Calculated properties

HSE06//r2SCAN+rVV10 gives the removal of one surface atom as H2O(g) on rearranged configuration of a-SiO2 with surface OH after HCl adsorption at 5.5 molecules/nm² (1.45 nm² cell) (remark: not checked against measurements; a rebuilt layer, which a real surface needn't reach; an upper bound; one patch of a glass that a learned potential made) a removal energy of the most easily removed site found, with surface species providing any ligands of 0.67 eV.